Computed values

At the optB88-vdW//r2SCAN+rVV10 level, bis(ethylbenzene)molybdenum adsorbed on a full inhibitor layer of bis(dimethylamino)dimethylsilane (bound by SiMe2(NMe2)2 → SiC6H17N2* + ½ H2; 2.0 per nm²), less one molecule per cell, on clean Mo(110) (lateral cell area: 1.54 nm²) (remark: not checked against measurements; a structure isn't fully relaxed) shows a molecular E_ads, negative for exothermic adsorption of -2.16 eV.